Calculated properties

the La-Ni-Cu compound La₄Ni₂Cu₅ (P2/m, No. 10) was studied in r2SCAN meta-GGA, where its real part of the dielectric function at 633 nm equals -4.8 and its ε″(633 nm) equals 18.